Simulation summary

perovskite BaTiO3 with 4 La for Ba and 4 Ga for Ti in 8 formula units, one quasi-random cell, stress-free, space group Cc, pseudocubic axes a ≤ b ≤ c by PBEsol on r2SCAN+rVV10 geometries (remark: not checked against measurements) → mean Born dynamical charge of titanium in the a direction 6.24 e, mean Born effective charge Z*_bb of Ti 6.24 e, average dynamical effective charge of titanium in the c direction 6.16 e, mean Born dynamical charge of gallium in the a direction 3.76 e, mean Born effective charge Z*_bb of Ga 3.76 e, average dynamical effective charge of gallium in the c direction 3.75 e